First-principles data

GeSiO4 (P21/c), (001) surface, 9.4 Å film by revPBE+D3(BJ) (remark: doubtful: it includes the strain energy of another functional's geometry) => surface formation energy 1.96 J m-2
Zr2CN (R-3m), (10-10) surface, 5.6 Å film by GGA-PBEsol => surface formation energy 3.44 J m-2